DFT results

r²SCAN + T-matrix and Boltzmann transport run on rhombohedral IGZO (R3m, #160), Al atom occupying a Zn lattice site, modeled as ordered, q = +1 defects at 1E20/cm³, 300 K, single-mode relaxation-time approximation, no phonon scattering by electrons or holes (remark: this method missed its lab check on dopants that give free carriers; the defect's scattering is probably a little low; the real, disordered material conducts heat much less well) finished: phonon mean free path Λ corresponding to a normalized cumulative thermal conductivity of 50% = 190 nm